amorphous Ti76Zr24 oxide was studied in DFT (r2SCAN) (remark: a learned potential made the glass), where its low-frequency dielectric constant equals 29.8. Within r2SCAN+rVV10, amorphous Sb–Te (55 at.% Sb and 45 at.% Te) (remark: a learned potential made the glass) is found to have a mass density ρ_m of 6.010 g/cc, a tensile modulus of 25.6 GPa, a mean coordination number (MCN) of 2.78, an average bond distance of 2.914 Å and a ΔE_f of 0.0382 eV atom⁻¹. Within r2SCAN with HSE06's shift, amorphous P13Te87 (remark: a learned potential made the glass; this method failed a lab check: Tauc gap, between like materials) is found to have a computed optical band gap (Tauc) of 0.515 eV. amorphous LaNbTiOx (La:Nb:Ti = 53:33:14) was studied in DFT (r2SCAN) (remark: a learned potential made the glass), where its low-frequency dielectric constant equals 21.9. Within DFT (r2SCAN), amorphous Ta–Si (62 at.% Ta and 38 at.% Si) (remark: a learned potential made the glass) is found to have a mass density ρ_m of 12.46 g/cc, a mean coordination number (MCN) of 12.0, an average bond distance of 2.866 Å and a ΔE_f of -0.290 eV atom⁻¹. amorphous Si-Al-O-N (cation ratio Si:Al = 63:37, N/(N+O) = 0.37) was studied in r2SCAN+rVV10 (remark: a learned potential made the glass), where its mass density ρ_m equals 2.934 g/cc, its tensile modulus equals 158 GPa, its average cation coordination equals 4.13, its average bond distance equals 1.744 Å and its ΔE_f equals -2.26 eV atom⁻¹. amorphous AlCaSiBOx (Al:Ca:Si:B = 31:25:25:19) was studied in r2SCAN+rVV10 (remark: a learned potential made the glass), where its mass density ρ_m equals 2.670 g/cc, its tensile modulus equals 74.4 GPa, its average cation coordination equals 4.45, its average bond distance equals 1.898 Å and its ΔE_f equals -3.08 eV atom⁻¹. amorphous Ge–Te–Se (38 at.% Ge, 39 at.% Te and 23 at.% Se) was studied in DFT (r2SCAN) (remark: a learned potential made the glass), where its low-frequency dielectric constant equals 18.7. Within DFT (r2SCAN), amorphous As29Ge16Si13Te42 (remark: a learned potential made the glass) is found to have a low-frequency dielectric constant of 15.9. Within r2SCAN+rVV10, amorphous Si–Te–S (46 at.% Si, 14 at.% Te and 40 at.% S) (remark: a learned potential made the glass) is found to have a mass density ρ_m of 2.530 g/cc, a tensile modulus of 24.2 GPa, a mean coordination number (MCN) of 2.92, an average bond distance of 2.275 Å and a ΔE_f of -0.318 eV atom⁻¹. amorphous Ge–Te–Se (32 at.% Ge, 60 at.% Te and 8 at.% Se) was studied in r2SCAN with HSE06's shift (remark: a learned potential made the glass), where its n at 1550 nm equals 4.187. amorphous SiAlSrLiOx (Si:Al:Sr:Li = 63:15:12:10) was studied in DFT (r2SCAN) (remark: a learned potential made the glass), where its low-frequency dielectric constant equals 5.80. Within r2SCAN+rVV10, amorphous aluminum lutetium oxide (Al0.68Lu0.32O1.5) (remark: a learned potential made the glass) is found to have a mass density ρ_m of 5.558 g/cc, a tensile modulus of 136 GPa, an average cation coordination of 5.03, an average bond distance of 1.983 Å and a ΔE_f of -3.41 eV atom⁻¹. amorphous Zn-In-Ga-O (cation ratio Zn:In:Ga = 37:34:29) was studied in DFT (r2SCAN) (remark: a learned potential made the glass), where its low-frequency dielectric constant equals 13.7. amorphous As–Sb–Se (20 at.% As, 35 at.% Sb and 45 at.% Se) was studied in r2SCAN+rVV10 (remark: a learned potential made the glass), where its mass density ρ_m equals 5.181 g/cc, its tensile modulus equals 21.0 GPa, its mean coordination number (MCN) equals 2.69, its average bond distance equals 2.624 Å and its ΔE_f equals -0.0923 eV atom⁻¹. amorphous Ge–Sb–Se–S (27 at.% Ge, 13 at.% Sb, 40 at.% Se and 20 at.% S) was studied in DFT (r2SCAN) (remark: a learned potential made the glass), where its low-frequency dielectric constant equals 13.7. Within DFT (r2SCAN), amorphous Ge–As–Te–Se (18 at.% Ge, 23 at.% As, 7 at.% Te and 52 at.% Se) (remark: a learned potential made the glass) is found to have a low-frequency dielectric constant of 11.1. amorphous Al50Hf37Ta13 oxide was studied in r2SCAN with HSE06's shift (remark: a learned potential made the glass), where its computed optical band gap (Tauc) equals 5.37 eV and its n at 633 nm equals 1.913. Within DFT (r2SCAN), amorphous Si80Ca20 oxynitride with 37% N (remark: a learned potential made the glass) is found to have a low-frequency dielectric constant of 7.84. amorphous Si-Mg-O-N (cation ratio Si:Mg = 92:8, N/(N+O) = 0.2) was studied in r2SCAN with HSE06's shift (remark: a learned potential made the glass), where its computed optical band gap (Tauc) equals 6.10 eV and its n at 633 nm equals 1.619. Within r2SCAN+rVV10, amorphous Si-Mg-O-N (cation ratio Si:Mg = 91:9, N/(N+O) = 0.77) (remark: a learned potential made the glass) is found to have a mass density ρ_m of 2.965 g/cc, a tensile modulus of 218 GPa, an average cation coordination of 4.10, an average bond distance of 1.766 Å and a ΔE_f of -1.46 eV atom⁻¹. amorphous Ge–Te–S (39 at.% Ge, 50 at.% Te and 11 at.% S) was studied in r2SCAN+rVV10 (remark: a learned potential made the glass), where its mass density ρ_m equals 5.100 g/cc, its tensile modulus equals 23.7 GPa, its mean coordination number (MCN) equals 2.80, its average bond distance equals 2.607 Å and its ΔE_f equals 0.00277 eV atom⁻¹. amorphous In-Zn-Sn-O (cation ratio In:Zn:Sn = 46:32:22) was studied in r2SCAN with HSE06's shift (remark: a learned potential made the glass), where its n at 633 nm equals 2.114. amorphous tantalum titanium oxide (Ti/(Ta+Ti) = 0.24) was studied in r2SCAN+rVV10 (remark: a learned potential made the glass), where its mass density ρ_m equals 6.909 g/cc, its tensile modulus equals 98.7 GPa, its average cation coordination equals 5.63, its average bond distance equals 1.951 Å and its ΔE_f equals -3.08 eV atom⁻¹.